First-principles data

low-density amorphous InGaZnO₄ (5.53 g/cm³), H atom (neighbours Zn at 1.75 Å (which has 3 O), Zn at 1.77 Å (3 O); nearest O at 2.56 and 2.71 Å) at an O vacancy with one H 2.1 Å away (charge 0; as H on metal; the missing O was bonded to 2 In and 1 Zn; the metals nearest to the vacant site are In at 2.1 Å, In at 2.1 Å, Zn at 2.4 Å, Zn at 3.6 Å and Zn at 3.6 Å); HSE06 on r2SCAN geometries (remark: not checked against measurements; a learned potential made the glass; the structure isn't a minimum in HSE06; it may ionize in a larger cell; this form is never the stable one in HSE06); A_iso(¹H): 57.7 MHz; ¹H HFCC (smallest-magnitude principal component): 55.0 MHz; middle eigenvalue of the ¹H hyperfine matrix (ordered by magnitude): 55.7 MHz; largest-magnitude principal value of the ¹H hyperfine tensor: 62.4 MHz